{"compound": "freestanding (101)-oriented HfO₂ thin film 8 cation layers thick, cut from the ferroelectric orthorhombic Pca2_1 phase", "system": "c as the polar axis, uptake of 5 H₂O per surface in a 36 Å² cell", "method": "r2SCAN+rVV10", "remark": "not checked against measurements", "expansion (+) or contraction (−) of the 1–2 cation layer spacing relative to bulk (numbering starts at the face the polarization points toward) [%]": -8.1, "expansion (+) or contraction (−) of the 2–3 cation layer spacing relative to bulk (numbering starts at the face the polarization points toward) [%]": 2.4, "expansion (+) or contraction (−) of the 3–4 cation layer spacing relative to bulk (numbering starts at the face the polarization points toward) [%]": 1.6, "expansion (+) or contraction (−) of the 4–5 cation layer spacing relative to bulk (numbering starts at the face the polarization points toward) [%]": 1.1, "expansion (+) or contraction (−) of the 5–6 cation layer spacing relative to bulk (numbering starts at the face the polarization points toward) [%]": 1.3, "expansion (+) or contraction (−) of the 6–7 cation layer spacing relative to bulk (numbering starts at the face the polarization points toward) [%]": 0.8}
{"compound": "a free-standing (100) film of 6 cation layers cut from antipolar orthorhombic (Pbca) Hf0.5Zr0.5O2", "system": "indexed on a 10.0 × 5.2 × 5.1 Å cell, Hf and Zr in alternate planes, with 1 NH3 taken up on each face per 27 Å² cell", "method": "r2SCAN+rVV10", "remark": "not checked against measurements", "bulk-referenced out-of-plane strain between cation planes 1 and 2 (labeled from the surface, two-face average) [%]": -1.8, "bulk-referenced out-of-plane strain between cation planes 2 and 3 (labeled from the surface, two-face average) [%]": 0.1, "bulk-referenced out-of-plane strain between cation planes 3 and 4 (labeled from the surface, two-face average) [%]": -0.2}